DFT results

non-crystalline InGaZnO4 formed by cooling at 270 kelvin per picosecond, O atom (bonded to 1 In, 2 Ga and 1 Zn; 2.71 Å from the defect) at an O vacancy holding one H (charge +1; as H on metal; the missing O was bonded to 2 In, 1 Ga and 1 Zn; nearest metals In at 2.0 Å, Zn at 2.2 Å, In at 2.8 Å, Ga at 3.3 Å and Ga at 3.5 Å) by r2SCAN meta-GGA (remark: not checked against measurements; a learned potential made the glass; includes a lasting rearrangement of the glass; without the cell's charged background, about 0.2 eV higher per unit of positive charge; with the core hole its sign may differ) -> O 1s BE shift (initial state only) vs. mean O BE of the defect-free film 0.77 eV, initial-state contribution to the O 1s binding energy shift, referenced to the same atom with no defect present 0.17 eV